Computed values

crystal & space group & case & measured & functional & remark & result \\
\hline
ZnSc$_3$Ru$_2$ & P4/mmm, No. 123 & - & - & PET-OMat-S (machine-learned potential) & - & formation enthalpy -0.53 eV/atom \\
barium cadmium tantalate & P$\bar{3}$m1, No. 164 & - & - & evGW0@r2SCAN & - & computed E$_g$ 5.53 eV \\
In$_3$Ga$_4$P$_4$As$_3$ & R3m, No. 160 & - & - & GFN1-xTB (tight binding) & - & lowest zone-center optical phonon frequency (negative if imaginary) 10.36 cm^-1 \\
Cs$_2$ZrBr$_5$I & I4mm, No. 107 & - & - & PET-MAD-S 1.6 (machine-learned potential) & - & mean atomic volume 38.1 Å3/atom \\
sodium metagallate & I$\bar{4}$2d, No. 122 & - & - & HSEsol & - & computed direct band gap 4.381 eV \\
CuPt$_4$ & I4/m, No. 87 & (001) in-plane biaxial strain of +0.8% & - & hybrid DFT (HSE06) & - & computed E$_g$ 0.00 eV \\
ZnAl$_2$SeTe$_3$ & P1, No. 1 & uniaxial strain ε = -1.5% along [001] & - & PET-MAD-S 1.6+D3(BJ) (machine-learned potential) & - & mean atomic volume 28.4 Å3/atom \\
Ti$_4$ZnInC$_2$ & P$\bar{6}$m2, No. 187 & - & - & DFT (PBEsol) & - & lowest zone-center optical phonon frequency (negative if imaginary) 71.78 cm^-1; phonon-limited basal-plane resistivity at room temperature 19.88 micro-ohm cm; c-axis electron-phonon resistivity at room temperature 153.5 micro-ohm cm; electron-phonon coupling strength λ 0.467; mean free path l$_e$ of conduction electrons at room temperature 6.690 nm \\
stannic sulfide & R$\bar{3}$m, No. 166 & uniaxial strain ε = +4.5% along [1$\bar{1}$00] & unstrained SnS2 (rhombohedral R-3m): a = 3.64, c = 53 Å; unstrained SnS2 (α): density 4.5 g/cm³ & r2SCAN+D3(BJ) & - & cell length a 3.776 angstrom; length of lattice vector c 52.82 angstrom; crystallographic density D$_x$ 4.307 g/cm3; nearest-neighbor distance averaged over all atoms 2.563 angstrom; shortest S–X distance (X in the first shell) 2.563 angstrom; maximum first-shell bond length around sulfur 2.639 angstrom \\
MnNi$_5$ & Cmmm, No. 65 & +3.38% shear deformation between [100] and [010] & - & MACE-MPA-0 (machine-learned potential) & - & energy difference ΔE with respect to the unstrained lattice 4.891 meV atom⁻¹; τ$_{shear}$ 4.123 GPa \\
ordered CdGe$_{0.5}$Si$_{0.5}$N$_2$ & I$\bar{4}$, No. 82 & - & - & MACE-MPA-0+D3(BJ) (machine-learned potential) & - & G$_{Hill}$ 64.15 GPa; Hill Young's modulus E$_H$ 169.7 GPa; C$_{11}$ 240.0 GPa; C$_{12}$ 137.1 GPa; C$_{13}$ 135.6 GPa; C$_{33}$ 167.6 GPa \\
ordered PbS$_{0.25}$Se$_{0.5}$Te$_{0.25}$ & P4/mmm, No. 123 & (001) in-plane biaxial strain of -1% & - & PET-MAD-S 1.6 (machine-learned potential) & without LO-TO splitting & highest Γ-point phonon frequency 180 cm^-1 \\
TiBiSe$_2$ & P$\bar{6}$m2, No. 187 & - & - & PET-OMat-S (machine-learned potential) & - & lowest zone-center optical phonon frequency (negative if imaginary) 38.32 cm^-1 \\
ordered Cs$_{1.5}$Rb$_{0.5}$PdTe$_2$ & C2, No. 5 & under 2 GPa pressure & - & DFT (PBEsol) & doubtful & mean high-frequency relative permittivity 7.859; orientationally averaged refractive index in the long-wavelength limit 2.803 \\
ordered Sc$_{0.25}$Ga$_{0.25}$Al$_{0.5}$N & Cmmm, No. 65 & uniaxial strain ε = +2.4% along [100] & - & DFT (r2SCAN) & - & energy difference ΔE with respect to the unstrained lattice 6.262 meV atom⁻¹; uniaxial stress σ (positive in tension) 8.816 GPa \\
NbNiCo$_4$ & F$\bar{4}$3m, No. 216 & - & - & DFT (r2SCAN) & doubtful & G$_{Hill}$ 79.13 GPa; Hill Young's modulus E$_H$ 210.0 GPa; C$_{11}$ 293.0 GPa; C$_{12}$ 157.2 GPa; C$_{44}$ 87.63 GPa; Poisson's ratio (Voigt–Reuss–Hill average) 0.327 \\
BaRhSiO6 & P312 & - & - & SevenNet-l3i5 (machine-learned potential) & - & lowest zone-center optical phonon frequency (negative if imaginary) 89.72 cm^-1 \\
NaCa2AlS4 & I-42m & - & - & vdW-DF3-opt2 & - & directionally averaged hole effective mass (harmonic mean) 1.690 m_e \\
ZrMo2O8 & C2/m & +1.12% shear strain between [100] and [010] & - & DD-r2SCANH & - & computed direct band gap 5.496 eV \\
PoTeCl$_2$ & C2/m, No. 12 & - & - & rVV10 & - & highest zone-center phonon frequency of the computed cell 262.3 cm^-1; mixing energy relative to PoCl and TeCl in the C2/m structure -6.748 meV atom⁻¹ \\
Lu$_2$Ni$_2$Al & Immm, No. 71 & - & - & DFT (r2SCAN) & without LO-TO splitting & highest Γ-point phonon frequency 322 cm^-1 \\
Ti$_3$Mo$_3$Ge$_2$Si & P$\bar{6}$2m, No. 189 & uniaxial strain ε = -1% along [0001] & - & hybrid DFT (HSE06) & - & average DOS within approximately ±0.2 eV of the Fermi level 0.507 states/eV per atom; energy difference ΔE with respect to the unstrained lattice 1.178 meV atom⁻¹; uniaxial stress σ (positive in tension) -2.466 GPa \\
Ag$_2$CdGeS$_2$Se$_2$ & C2, No. 5 & - & - & DFT (PBEsol) & - & elastic-constant Debye temperature T$_D$ 201.2 K \\
ordered MgSiP$_{0.5}$As$_{1.5}$ & C2, No. 5 & - & - & DFT (PBEsol) & - & compression modulus 65 GPa \\
ordered Sn$_{2.5}$Ge$_{0.5}$Si$_2$C & Cm, No. 8 & (001) in-plane biaxial strain of +1% & - & HSEsol & - & computed E$_g$ 0.00 eV \\
Pb$_2$InO$_3$F & P4/nmm, No. 129 & - & - & HISS & - & computed direct band gap 3.624 eV \\
vanadium(II) oxide & P4/nmm, No. 129 & +0.75% shear deformation between [100] and [001] & - & HSEsol & doubtful: the cell may not be fully relaxed; without LO-TO splitting & highest Γ-point phonon frequency 536 cm^-1 \\
Nb3V2Ge & Cmmm & - & - & DFT (r2SCAN) & - & crystallographic density D$_x$ 7.891 g/cm3; nearest-neighbor distance averaged over all atoms 2.719 angstrom; cell length a 4.305 angstrom; unit-cell parameter b 13.15 angstrom; length of lattice vector c 3.369 angstrom; average nearest-neighbor distance around V (CN = 8) 2.745 angstrom \\
Nb$_{11}$Os & Immm, No. 71 & under 6 GPa pressure & - & DFT (LDA) & - & computed E$_g$ 0.00 eV \\
CaLaPdAu & F$\bar{4}$3m, No. 216 & - & - & DFT (PBEsol) & - & mean atomic volume 23.4 Å3/atom \\
MoVC & P2$_1$/m, No. 11 & - & - & DFT (r2SCAN) & - & formation enthalpy -0.38 eV/atom \\
VMnGa & I4mm, No. 107 & - & - & DFT (PBEsol) & - & lowest zone-center optical phonon frequency (negative if imaginary) 186.4 cm^-1 \\